We ran GGA-PBEsol on monoclinic CN2Zr3 (space group Cm) and found that its lowest optical phonon at the zone centre (negative if imaginary) is 121.0 cm⁻¹, its electron-phonon coupling constant λ is 0.813 and its electrons' mean free path at 300 K is 2.145 nm.
We ran r²SCAN on Al2GeS (space group I-42d) and found that its lowest optical phonon at the zone centre (negative if imaginary) is 104.3 cm⁻¹.
We ran PBEsol+D3 on delafossite copper indium oxide and found that its lowest optical phonon at the zone centre (negative if imaginary) is 115.6 cm⁻¹.
When orthorhombic Lu2SbZn (space group Amm2) is calculated with PET-OMAD-S (machine-learned potential), the lowest optical phonon at the zone centre (negative if imaginary) is 56.04 cm⁻¹.
When orthorhombic GeO8Zr3 (space group Pmmm) is calculated with BEEF-vdW, the lowest optical phonon at the zone centre (negative if imaginary) is 69.29 cm⁻¹.
We ran GGA-PBEsol on orthorhombic MoRu7 (space group Fmm2) and found that its lowest optical phonon at the zone centre (negative if imaginary) is 131.9 cm⁻¹, its electron-phonon coupling constant λ is 0.460 and its electrons' mean free path at 300 K is 7.226 nm.
We ran GGA-PBEsol on orthorhombic ordered CsYMg0.5Cd0.5Se3 (space group Amm2) and found that its lowest optical phonon at the zone centre (negative if imaginary) is 33.49 cm⁻¹, its mean electronic relative permittivity is 5.463 and its long-wavelength refractive index (mean over directions) is 2.337.
We ran GGA-PBEsol on cubic MgRu4Zr (space group F-43m) (at the lattice parameters of MgZrCo4) and found that its lowest optical phonon at the zone centre (negative if imaginary) is 75.57 cm⁻¹.
When rhombohedral IPbTeTl (space group R3m) is calculated with PET-OMAD-S (machine-learned potential), the lowest optical phonon at the zone centre (negative if imaginary) is 44.06 cm⁻¹.
We ran GGA-PBEsol on trigonal As3B4Ga2N3 (space group P3m1) and found that its lowest optical phonon at the zone centre (negative if imaginary) is -29.10 cm⁻¹.
We ran HSE on monoclinic O6Pb2SbY (space group C2/m) (shear strain of +4.5% between the [001] and [010] directions) and found that its lowest optical phonon at the zone centre (negative if imaginary) is -61.81 cm⁻¹.
When orthorhombic Au4BaPt (space group Cmmm) (at 1 gigapascals) is calculated with r²SCAN, the lowest optical phonon at the zone centre (negative if imaginary) is 49.15 cm⁻¹.
When orthorhombic HfO4Sn (space group Cmmm) (at 5 gigapascals) is calculated with PET-MAD-S 1.6+D3(BJ) (machine-learned potential), the lowest optical phonon at the zone centre (negative if imaginary) is 97.23 cm⁻¹, the mean lattice thermal conductivity at 300 K is 33.49 W/(m K) and the mean lattice thermal conductivity at 300 K with a single isotope of each element is 34.15 W/(m K).
When tetragonal AgCuSe4SiZn (space group I-4) (under biaxial strain of -1% in the (100) plane) is calculated with GGA-PBEsol, the lowest optical phonon at the zone centre (negative if imaginary) is 42.32 cm⁻¹.
We ran r²SCAN on Sc2MnFeAu8 (space group I4/mmm) and found that its lowest optical phonon at the zone centre (negative if imaginary) is 40.42 cm⁻¹.
We ran PET-OMat-S (machine-learned potential) on Rb2Na2SeTe (space group P4mm) and found that its lowest optical phonon at the zone centre (negative if imaginary) is 51.19 cm⁻¹.